formula, symmetry, system, method, remark, result
barium zirconate, "Pm-3m, no. 221", "cubic perovskite, uniaxial tension along [111], lateral stresses relaxed", DFT-PBEsol, past the first instability in r2SCAN, true tensile stress σ at ε = 22.5% 36.2 GPa; true tensile stress σ at ε = 25% 38.9 GPa; true tensile stress σ at ε = 27.5% 41.5 GPa; true tensile stress σ at ε = 30% 43.8 GPa; true tensile stress σ at ε = 32.5% 45.9 GPa; true tensile stress σ at ε = 35% 47.8 GPa
silica, "P4_2/mnm, no. 136", "rutile-type, pulled along [001] with all other stress components at zero", RPBE, -, true tensile stress σ at ε = 1% 5.35 GPa; true tensile stress σ at ε = 2.5% 12.7 GPa; true tensile stress σ at ε = 5% 23.3 GPa; true tensile stress σ at ε = 7.5% 32.1 GPa; true tensile stress σ at ε = 10% 39.2 GPa; true tensile stress σ at ε = 12.5% 44.7 GPa
WC, P-6m2, "WC-type structure, in tension along [10-11], other stresses relaxed", DFT-r2SCAN, -, true tensile stress σ at ε = 1% 6.67 GPa; true tensile stress σ at ε = 2.5% 16.1 GPa; true tensile stress σ at ε = 5% 29.6 GPa; true tensile stress σ at ε = 7.5% 40.0 GPa; true tensile stress σ at ε = 10% 46.5 GPa; true tensile stress σ at ε = 12.5% 48.4 GPa
Ti5Si3, P63/mcm, "Mn5Si3-type structure, in tension along [0001], other stresses relaxed", RPBE, past the first instability in r2SCAN, true tensile stress σ at ε = 25% 22.5 GPa; true tensile stress σ at ε = 27.5% 21.6 GPa